First-principles data

Q: What does MS1 give for the neutral Mo_Ti defect (next to 11 Mo and 3 Ti) in Ti3Mo13 [#38] (32-atom supercell, Ti-rich conditions) (remark: doubtful: it includes the strain energy of another functional's geometry)?
A: The formation energy is 0.32 eV.

Task: estimate the r2SCAN result for the neutral Vac_Nb defect in Ta2Nb [#139] (27-atom supercell, Nb-rich conditions).
Answer: formation energy 3.27 eV

Q: What does r2SCAN give for the neutral Vac_O defect in AgCuO2 [#194] (32-atom supercell, elemental reference states)?
A: The formation energy is 1.76 eV.

Task: estimate the r2SCAN result for the neutral Vac_Sb defect in K2NaSbO4 [#82] (32-atom supercell, elemental reference states).
Answer: formation energy 11.60 eV

Task: estimate the SevenNet-l3i5 (machine-learned potential) result for the neutral Al_Sc defect (site 1 of 4) in ordered Sc0.625Al0.375N [#99] (32-atom supercell, elemental reference states).
Answer: formation energy 2.01 eV

Task: estimate the r2SCAN result for the neutral Vac_Ca defect in CaLa3Te4 [#65] (32-atom supercell, elemental reference states).
Answer: formation energy 1.48 eV

Task: estimate the r2SCAN result for the neutral Vac_Sr defect (site 2 of 2) in Sr3ScIn12 [#123] (32-atom supercell, elemental reference states).
Answer: formation energy 2.10 eV

Q: What does LDA give for the neutral Pt_S defect (site 5 of 8) in PtTiNb2S8 [#156] (36-atom supercell, elemental reference states) (remark: doubtful: it includes the strain energy of another functional's geometry)?
A: The formation energy is 2.89 eV.